HSE06 + one-dimensional multiphonon theory run on rutile O2Ti [P4_2/mnm], W_{Ti} center, net spin moment: 1 μB for charge +1, 2 μB for charge 0 (remark: depends on the cell's size; from an extrapolated curve; other routes probably dominate; such values missed their lab check badly, and real capture can be far faster) finished: direct MPE electron capture cross section at 300 K (initial charge +1) = 8.2e-17 cm², direct MPE electron capture cross section at 150 K (initial charge +1) = 4.6e-17 cm², direct MPE electron capture cross section at 450 K (initial charge +1) = 1.2e-16 cm², electron capture coefficient Cn at 300 K by direct multiphonon capture, initial charge state +1 = 1e-09 cm³/s, Eσ for electron capture near 300 K, initial charge state q = +1 = 0.03 eV